Computed values

* InAgRbCsCl6 (space group F-43m): PET-MAD-S 1.6 (machine-learned potential) bulk modulus K 30 GPa
* Zr2MoN3 (space group P-3m1): PET-OMAD-S (machine-learned potential) bulk modulus K 266 GPa
* Al3Ga2As5 (space group I-4m2), at 6 GPa: PW91 calculated VBM–CBM gap 1.4 eV
* TiHf2Si6 (space group C222): SCAN density of electronic states g(E) within roughly 0.2 eV on either side of the Fermi level 0.356 states/eV per atom
* MnAgKS2 (space group I-4m2): GGA-PBEsol (remark: not the ground state) effective mass of electrons 1.77 m₀
* ZrWC2 (space group P3m1): r²SCAN+rVV10 calculated VBM–CBM gap 0.0 eV
* As2Te2ClI (space group P3m1): PET-OMAD-S+D3(BJ) (machine-learned potential) C44 20.03 GPa, VRH Poisson's ratio 0.285
* SnPb4Te5 (space group I4/mmm): GGA-PBEsol effective mass of electrons 0.12 m₀
* Li2NbVO6 (space group R3): SevenNet-l3i5 (machine-learned potential) (remark: without LO-TO splitting) highest Γ-point phonon frequency 755 1/cm
* NbTeSe, free-standing 2D crystal: r²SCAN+rVV10 (remark: doubtful: it includes the strain energy of another functional's geometry) heat of formation -0.7 eV/atom
* Ge2Sb2Te5 (space group P1), P1 site ordering, fraction of unlike pairs = 44%: r²SCAN (remark: doubtful: it includes the strain energy of another functional's geometry) ΔE relative to the Cm configuration -0.096 meV atom⁻¹
* InScS2Te (space group Imm2): GGA-PBE θD from elastic constants 122.4 K
* ZnSe2O5 (space group C2/c): PBE+D3(BJ) calculated Eg^dir 3.211 eV
* NbTaLi2O6 (space group R3), +2.4% isotropic strain within the (0001) plane: GGA-PBE out-of-plane strain normal to (0001) -1.254 %
* Sr2TiSnO6 (space group I4/m), -3% biaxial strain in the (100) plane: MACE-MPA-0 (machine-learned potential) ΔE vs. the undeformed cell 24.22 meV atom⁻¹, avg. in-plane stress (+ = tension) -10.53 GPa
* Al3Ga2NAs4 (space group I-4m2): PET-OMat-S (machine-learned potential) heat of formation -0.4 eV/atom
* monoclinic NaOH, uniaxial strain ∥ [010]: +1.5%: GGA-PBEsol calculated VBM–CBM gap 3.0 eV
* NaLaZr2O6 (space group P4/mmm): LAK heat of formation -3.5 eV/atom
* S (space group P3121): GGA-PBEsol effective mass of electrons 1.39 m₀
* Ga3AlAsP3 (space group R3m): HSEsol calculated VBM–CBM gap 1.9 eV
* Hf2PbBaO6 (space group P4/mmm): HSE06 calculated VBM–CBM gap 4.7 eV
* double perovskite TaLa2LiO6, +2% biaxial strain parallel to (001), zero out-of-plane strain: PET-MAD-S 1.6 (machine-learned potential) ΔE vs. the undeformed cell 6.879 meV atom⁻¹, avg. in-plane stress (+ = tension) 4.078 GPa
* GeCrTe3, free-standing 2D crystal, biaxial strain ε∥ = +0.8%: LDA electron affinity (EA) 4.9 eV
* rock-salt CaTe (space group Fm-3m), -1% uniaxial strain along [001]: HSE06@PBE calculated Eg^dir 3.524 eV